{"compound": "zinc-blende GaP", "space_group": "F-43m", "system": "N on P's site next to a vacancy of P, charge +1, C1 symmetry", "method": "HSE06 at r2SCAN's lattice", "bond length N-Ga (the shortest at the defect, 64-site cell, one k-point) [Å]": 1.950}